DFT results

PBEsol predicts that AlIn3Bi4 (P-43m) has a volume of 37.4 Å3/atom.